Calculated properties

crystal; symmetry; case; functional; formation enthalpy [eV/atom]
Ga4As2O9; Pmc21; -; DFT-r2SCAN; -1.78
Si₁₆BC₁₅; Pm; NM calculation; r²SCANh; -0.23
PbZnSr₄N₂; Cmmm; -; r²SCAN+rVV10; -0.68
KMoO3; Cmcm; -; DFT-r2SCAN; -2.20
PaLaO₄; R3̄m; -; DFT-PBEsol; -3.77
Nb₃Ti₁₃N₁₆; Pm3̄m; -; DFT-r2SCAN; -1.78
Ca₂Li₄Si₂S₃; R3̄m; -; DFT-r2SCAN; -1.35
Sc₈CsGe₂S₈; P2/m; -; DFT-r2SCAN; -1.86
CaRh3Te6; P-31m; -; DFT-r2SCAN; -0.67
RbKCuP; P21/m; -; r²SCAN+rVV10; -0.41
Re9Al8Si10; Pmm2; -; DFT-r2SCAN; -0.49
NiLiF₆; R3̄; -; r²SCAN+U+rVV10; -1.69
W₂TiN₃; P6̄2c; -; DFT-r2SCAN; -0.91
Sc₂BaTeSe₂S; Cmcm; -; DFT-r2SCAN; -2.04
Mg₂K₂Se₂S; I4̄m2; -; DFT-HSE06; -1.33
NbLi₃O₄; Pnma; -; DFT-r2SCAN; -2.60